Compound	Functional	Enthalpy of formation [eV/atom]	measured
orthorhombic antimony sulfide	r2SCAN+D4	-0.32	formation enthalpy = -151.4 kJ/mol (stibnite, 298.15 K)